The O atom (of those within 4 Å) whose 1s level changes most at an O vacancy holding one H (charge +1) in amorphous indium gallium zinc oxide with an atomic ratio of In:Ga:Zn = 3:1:1 was studied in LAK ΔSCF on r2SCAN geometries (remark: not checked against measurements; a learned potential made the glass; without the cell's charged background, about 0.2 eV higher per unit of positive charge; some sites include a lasting rearrangement of the glass), where its mean O 1s binding energy of 12 sites minus that of all O atoms in the defect-free film equals 0.16 eV, its O 1s core-level binding energy shift relative to the O average in the defect-free film (minimum over 12 sites) equals -0.34 eV and its shift in O 1s core-electron binding energy (ΔCEBE) from the O average of the film without defects, maximum of 12 sites equals 1.08 eV.
the reaction Ru(EtCp)(dmpd)* → Ru(cyclo[C(CHCH3)CHCHCHCH])(dmpd)* + H* on Ru(0001) precovered with 0.6 (EtCp) per nm² (1.59 nm² cell, dmpd: 2,4-dimethylpentadienyl) was studied in harmonic transition-state theory on optB88-vdW//rev-vdW-DF2 (remark: the same calculation in rev-vdW-DF2 missed its lab check on clean surfaces' barriers; any barrier to entering the layer is left out; may be too fast, as any rise to the separated fragments isn't counted), where its log₁₀ of the reaction probability per gas-surface collision at 300 °C, without blocking by the layer equals 0.0.
A Ca dopant on an Al site in AlN was studied in DD-RSH-CAM, where its closest calcium–nitrogen distance, charge state +2 equals 2.16 Å, its off-center displacement of Ca (charge state +2) equals 0.13 Å, its closest calcium–nitrogen distance, charge state +1 equals 2.17 Å, its off-center displacement of Ca (charge state +1) equals 0.14 Å, its closest calcium–nitrogen distance, charge state 0 equals 2.17 Å and its off-center displacement of Ca (charge state 0) equals 0.12 Å.
Mo on Ta's site in amorphous Ta75Si25 (mean over sites) was studied in RPBE on r2SCAN geometries (remark: not checked against measurements; a learned potential made the glass), where its E_sub with μ_Mo and μ_Ta set to the bulk elements equals -0.13 eV.
Within r2SCAN+rVV10, NF3/β-Si3N4(0001) with 6.0 F nm⁻² and 6.0 NH nm⁻² (not dissociated, surface concentration 0.67E14 cm-2) is found to have a net QTAIM charge of the adsorbate of 0.00 e and an E_vac(after adsorption) − E_vac(before adsorption) of -0.01 eV.
Within DFT-PBEsol, LaPd2Si2 in I4/mmm (remark: not checked against measurements) is found to have an electron-phonon mass enhancement parameter λ of 0.421, an a-axis transport EPC constant of 0.516, a λ_tr,c of 0.388 and an ω_ln (log-averaged phonon frequency) of 14.6 meV.
Within RPBE, an isolated In adatom on Cu(111) (without surface reaction) (remark: the same calculation in r2SCAN+rVV10 missed its lab check) is found to have a −E_ads, relative to the free atom (positive for stable adsorption) of 2.17 eV.
Within r2SCAN on r2SCAN+rVV10 geometries, a surface Mo atom (bonded to H and 10 Mo, and to C of the adsorbate; level with the adsorbate-free surface's top heavy atom) beside the adsorbed product of the step OMe* → H2C=O* + H* (earlier: OMe is adsorbed alone) on bare Mo(110) slab (θ = 0.89 nm⁻²) (remark: the product may have lower forms) is found to have a Bader charge on Mo in the ground state of 0.13 e and a final-state Bader charge of Mo, including the core-hole charge of -0.30 e.
An O atom (bonded to 2 In and 1 Ga; 3.19 Å from the defect) at interstitial H (charge +1; as a hydroxyl; nearest metals Ga at 2.5 Å, Zn at 2.5 Å, Zn at 2.9 Å, In at 3.1 Å and In at 3.4 Å) in low-density a-InGaZnO4 (ρ = 5.24 g/cm³) was studied in DFT-r2SCAN (remark: such values missed their lab check; a learned potential made the glass), where its ¹⁷O quadrupolar coupling constant C_Q equals 4.73 MHz and its asymmetry parameter η of the electric field gradient tensor equals 0.52.
Ti on a lattice site in C in Fd-3m (1 × 10²⁰ neutral defects per cubic centimeter) was studied in r2SCAN + T-matrix and Boltzmann transport (remark: this method missed its lab check), where its mean defect scattering rate of 4 THz phonons equals 0.97 ns⁻¹, its mean defect scattering rate of 6 THz phonons equals 18 ns⁻¹, its mean defect scattering rate of 8 THz phonons equals 100 ns⁻¹, its mean defect scattering rate of 12 THz phonons equals 160 ns⁻¹, its mean defect scattering rate of 16 THz phonons equals 150 ns⁻¹ and its mean defect scattering rate of 24 THz phonons equals 140 ns⁻¹.
SiH4 adsorbed on methylated a-SiO2 (SiOCH model) with 2.8 Si-CH3 and 1.4 OH per nm² (1.45 nm² supercell) was studied in transition-state theory on ωB97M-V//r2SCAN+rVV10 (remark: not checked against measurements; one patch of a glass that a learned potential made; the slab may have a lower form), where its Arrhenius activation energy for molecular desorption (250 °C) equals 0.21 eV, its base-10 logarithm of the rate constant for desorption of the intact molecule in s⁻¹ at 150 °C equals 11.3, its base-10 logarithm of the rate constant for desorption of the intact molecule in s⁻¹ at 250 °C equals 11.8, its base-10 logarithm of the rate constant for desorption of the intact molecule in s⁻¹ at 350 °C equals 12.1 and its base-10 logarithm of the rate constant for desorption of the intact molecule in s⁻¹ at 450 °C equals 12.3.
Within HSE06+rVV10 on r2SCAN+rVV10 geometries, lone copper adatom on suspended monolayer graphene with a subnanometre one-ring pore (six C atoms removed) whose 6 edge atoms are each capped by one fluorine atom (remark: the same calculation in r2SCAN+rVV10 missed its lab check; a lower state that displaces an atom of the sheet isn't counted) is found to have a maximum binding energy over all sites, relative to the free atom (positive = bound) of 0.28 eV and an energy of the lowest-energy site referenced to the adatom on the pristine sheet of -0.03 eV.
Within DFT-r2SCAN, an In atom (neighbours O at 2.10, 2.11, 2.17, 2.19 and 2.20 Å; nearest metal Zn at 2.90 Å; 5.07 Å from the defect) at an O vacancy (charge +1; the missing O was bonded to 1 In and 3 Zn; nearest metals Zn at 1.9 Å, Zn at 2.5 Å, In at 2.5 Å, Zn at 2.7 Å and Zn at 3.0 Å) in amorphous In-Zn oxide (In:Zn = 1:2) (remark: not checked against measurements; a learned potential made the glass; this method's Ga and In couplings were 30 to 70% too small in two measured radicals; the isotropic part lacks core polarization; this form is never the stable one in HSE06) is found to have a Fermi contact term for ¹¹⁵In of 34.5 MHz, a ¹¹⁵In HFCC (smallest-magnitude principal component) of 32.7 MHz, a ¹¹⁵In HFCC (intermediate-magnitude principal component) of 33.1 MHz and a largest-magnitude principal value of the ¹¹⁵In hyperfine tensor of 37.8 MHz.
Within DFT-r2SCAN, the C interstitial in CoSi in P213 (alternative low-energy interstitial position, C with 3 Co and 3 Si neighbours, 1.77 Å from the nearest Si site of the perfect lattice) is found to have a C vibrational energy ħω (lowest of three modes, frozen host lattice) of 80 meV, a C vibrational energy ħω (middle of three modes, frozen host lattice) of 80 meV and a highest of the three localised-mode energies of carbon (frozen host) of 82 meV.
Within DFT-r2SCAN, (111) cleavage through a layer of interstitial C in Al in Fm-3m (3.63 C atoms/nm² (1 per 4 primitive surface cells), charge-neutral supercell, cleaved between atomic layers 2.30 Å apart) is found to have an energy per unit area to pull the two half-crystals rigidly apart by 0.25 Å of 0.148 J m⁻², an energy per unit area to pull the two half-crystals rigidly apart by 0.45 Å of 0.409 J m⁻², an energy per unit area to pull the two half-crystals rigidly apart by 0.55 Å of 0.555 J m⁻², an energy per unit area to pull the two half-crystals rigidly apart by 0.65 Å of 0.702 J m⁻², an energy per unit area to pull the two half-crystals rigidly apart by 0.9 Å of 1.049 J m⁻² and an energy per unit area to pull the two half-crystals rigidly apart by 1.4 Å of 1.571 J m⁻².
Within RPBE//rev-vdW-DF2, the decomposition of adsorbed Al(CH3CH(CH2)CH3)I2 to adsorbed AlI2 and CH3CH(CH2)CH3 fragments on the Al-terminated (110) surface of γ-TiAl (remark: only an estimate, as no saddle converged) is found to have a forward activation barrier from the adsorbed reactant of 0.34 eV and a transition-state energy relative to the gas-phase reactant of -0.50 eV.
Within optB88-vdW//rev-vdW-DF2, Ti(NH)Cl2* → Ti(NH)Cl* + Cl* on N/Ti-terminated TiN(100) (remark: the same calculation in rev-vdW-DF2 missed its lab check) is found to have a forward activation barrier from the adsorbed reactant of 1.17 eV.
Within CCSD(T)//ωB97X-D3(BJ), the reaction CH2SH(g) + e⁻ → H2CS⁻(g) + H(g) (parent molecule: sulfanylmethyl radical) (remark: not checked against measurements) is found to have a reaction threshold energy from thermochemistry at 0 K of 1.35 eV.
Interstitial N next to interstitial O in 4H-SiC in P63mc (in its lowest form at each charge) was studied in DFT-HSE06 (remark: not checked against measurements), where its E(+/-) - E_VBM equals 1.63 eV, its pressure coefficient of ε(+1/-1) − E_V equals -2 meV/GPa and its ∂(E_CBM − ε(+1/-1))/∂P equals 4 meV/GPa.
Within DFT-HSE06, Nb on Mo's site in free-standing monolayer MoS2 (2H) under 4% biaxial tension (remark: such sites, shapes and spins missed their lab check) is found to have a N_↑ − N_↓ (q = +1) of 0.0 Bohr magnetons, a nearest-neighbor distance of the Nb atom (to S) in the +1 charge state of 2.47 Å, an atomic charge of Nb by Bader partitioning, total charge +1 of 1.78 e, a N_↑ − N_↓ (q = 0) of 1 Bohr magnetons, a nearest-neighbor distance of the Nb atom (to S) in the 0 charge state of 2.47 Å and an atomic charge of Nb by Bader partitioning, total charge 0 of 1.77 e.
the reaction Ir(C2H4)* → Ir* + C2H4* on Ir(111) precovered with 3.9 I per nm² (1.03 nm² cell) was studied in rev-vdW-DF2 (remark: this method puts whole depositions too far uphill), where its Δ_rE for separately adsorbed species equals 0.51 eV.
Within BEEF-vdW on rescaled rev-vdW-DF2 geometries, one chlorine atom incorporated on the silicon sublattice in the outermost plane of the silicon-terminated (111) face of NiSi2 (relaxed Cl position: off-site) (remark: the same calculation in rev-vdW-DF2 missed its lab check on pure metals; metastable, as the impurity lies lower away from the site) is found to have a substitution energy ΔE_sub (Cl source: HCl gas minus 0.5 H2, Si sink: solid Si) of 0.25 eV and a segregation energy ΔE_seg referenced to a like site 4.6 Å beneath the surface (negative values favour this site) of -2.88 eV.
V_O near the a-HfO2/a-Al2O3 interface (0.9 Å into the amorphous Al2O3 from interface 1, total charge 0, reaction: the O vacancy + H2 → 2 H on its cations) was studied in DFT-HSE06 (remark: one path at one site in one model; the products have a lower arrangement; not checked against measurements), where its energy of the transition state relative to the final state equals 1.27 eV and its reaction energy equals -1.03 eV.
Within r2SCAN+rVV10, the reaction PH2(tBu) → C4H10P* + H* (by P-H scission, with the H going to the surface's O; PH2(tBu) = (tert-butyl)phosphine) on amorphous Al2O3 with 7.2 OH per 100 Å² of surface (1.11 nm² supercell) (remark: one patch of a glass that a learned potential made; the slab has a lower form) is found to have a Bader charge of the reacting Al atom at the transition state of 2.56 e, a Bader charge of the reacting O atom at the transition state of -1.57 e, a Bader charge of the reacting P atom at the transition state of 0.38 e and a Bader charge of the reacting H atom at the transition state of 0.44 e.
The reaction Si-N + H2 → Si-H + H-N of one molecule with one Si-N bond in amorphous Si36N22C28H54 (SiCN:H, [H] = 39 at.%) (one site chosen for a low TS, d(Si–N) = 1.75 Å, neighbors: 2 N + 2 C (attacked Si), 1 H + 2 Si (leaving N), angles to the bond at N = 108°, 115°) was studied in r2SCAN+rVV10 (remark: not checked against measurements; the glass is a bond-switching model), where its encounter complex energy relative to the infinitely separated molecule and glass equals -0.11 eV.
Within PBEsol ΔSCF on r2SCAN geometries, an O atom (bonded to 2 Hf at 1.96 to 2.00 Å and 1 Ti at 2.05 Å; 2.9 Å from the defect's centre; 2.0 Å into the monoclinic HfO2(010) from the electrode's outer plane) at O on N's site (in the electrode's outer plane) in a stack of m-phase HfO2(010) film between TiN(001) contacts (remark: atoms' shifts narrowly missed their lab check; one small model of the interface; the stack has a lower, rebuilt form; the shift's zero is unsure by a few tenths of an eV) is found to have a binding-energy shift of the O 1s photoelectron line from its mean position in defect-free m-HfO2(010) at 3–5.5 Å from the metal of -0.21 eV, an O 1s core-level shift in the initial-state approximation, referenced to the average over sites 3–5.5 Å from the metal in defect-free m-HfO2(010) of -0.09 eV and a final-state contribution to the O 1s core-level shift relative to the average line 3 to 5.5 Å from the metal in defect-free monoclinic HfO2(010) of -0.12 eV.
Within DFT-r2SCAN, Hg on a lattice site in Ge (total magnetization (μB): 2 for q = 0, 1 for q = -1) (remark: the spin is unsure; less sure for a partly filled level; depends on the cell's size; this method missed its lab check) is found to have an E(0/-) - E_VBM of 0.11 eV and an E_CBM - E(0/-) of 0.34 eV. When Ge (Fd-3m) is measured, the defect level above the valence band is 0.09 eV (for Hg, acceptor, Sb-compensated) and the defect level above the valence band is 0.09 eV (for Hg, acceptor).
Within DFT-r2SCAN, the Si interstitial in tetragonal rutile SnO2 is found to have a Bader charge of the Si atom in charge state +4 of 3.30 e, a Bader charge of the Si atom in charge state +3 of 3.29 e and a Bader charge of the Si atom in charge state +2 of 3.29 e.
Al-doped polar orthorhombic Hf0.5Zr0.5O2 (Pca2₁) with Al on 6.25% of cation sites and charge-compensating vacancies on 1.56% of O sites (cell and ions relaxed to zero stress, single Hf15Zr15Al2O63 SQS cell, single-domain state, 1 along the long axis, 3 along P measured from the fluorite phase) was studied in r2SCAN+rVV10 (remark: not checked against measurements), where its elastic constant C11 equals 329 GPa, its elastic constant C22 equals 392 GPa, its elastic constant C33 equals 398 GPa, its elastic constant C23 equals 132 GPa, its elastic constant C13 equals 99 GPa and its elastic constant C12 equals 130 GPa.
Within scalar-relativistic ωB97M-V, a pair of neutral O and Tc atoms in vacuum (lowest-energy electronic solution found, vs. two non-interacting atoms) (remark: not checked against measurements) is found to have an interatomic potential at 1 Å of 32.20 eV, an interatomic potential at 1.1 Å of 15.64 eV, an interatomic potential at 1.2 Å of 5.931 eV, an interatomic potential at 1.3 Å of 0.333 eV, an interatomic potential at 1.4 Å of -2.656 eV and an interatomic potential at 1.5 Å of -3.972 eV.
An O atom (bonded to 1 Al at 1.77 Å and 2 Zn at 1.96 to 1.97 Å; 0.6 Å into the ZnO from the interface) in a stack of Al2O3 (amorphous) on (11-20) ZnO was studied in PBEsol ΔSCF on HSE06 geometries (remark: atoms' shifts narrowly missed their lab check; one small model of the interface), where its O 1s CLS vs. mean BE inside ZnO equals -0.03 eV, its initial-state shift ΔE_B of the O 1s level relative to its mean in the interior of the ZnO equals -0.44 eV and its final-state screening component of the O 1s XPS shift from the mean line in the bulk-like region of the ZnO equals 0.41 eV.
The reaction B-O + NH3 → B-NH2 + H-O of one molecule with one B-O bond in borophosphosilicate glass (Si28B6P4O75, B:P:Si = 3:2:14) (for one 1.37 Å B–O bond chosen for a low-energy transition state, attacked B bonded to 3 O, leaving O bonded to 1 B and 1 Si with a bond angle of 144°) was studied in transition-state theory on r2SCAN+rVV10 (remark: not checked against measurements; the glass is a bond-switching model; other bonds change too; the highest of 3 saddles; rough, as the saddle's unstable mode wasn't resolved; no tunnelling or back reaction), where its pre-exponential factor including the ZPE term at 25 °C (log10 of the value in s⁻¹) equals 12.8, its log₁₀ k (k in s⁻¹, from the reactant complex, 400 °C) equals 6.4, its common logarithm of the rate per bond in s⁻¹ at sorption equilibrium with 1 bar of gas at 400 °C equals 0.7, its pre-exponential factor including the ZPE term at 400 °C (log10 of the value in s⁻¹) equals 12.8, its log₁₀ k (k in s⁻¹, from the reactant complex, 900 °C) equals 9.1 and its common logarithm of the rate per bond in s⁻¹ at sorption equilibrium with 1 bar of gas at 900 °C equals 2.3.